a-InGaZnO4 (cooling rate 270 K/ps), Zn atom (neighbours O at 1.90, 2.00 and 2.04 Å; H at 1.66 Å; nearest metal Ga at 2.80 Å; 1.66 Å from the defect) at an O vacancy holding one H (charge -1; as H on metal; the missing O was bonded to 1 In and 3 Zn; nearest metals In at 1.6 Å, In at 1.8 Å, Zn at 2.0 Å, Zn at 3.6 Å and In at 3.9 Å) by HSE06 ΔSCF on r2SCAN geometries (remark: not checked against measurements; a learned potential made the glass; metals trap two of the electrons, and in HSE06 such forms are almost never as stable as charge +1; includes a lasting rearrangement of the glass; without the cell's charged background, about 0.2 eV higher per unit of positive charge) → Zn 2p core-level binding energy shift relative to the Zn average in the defect-free film 0.42 eV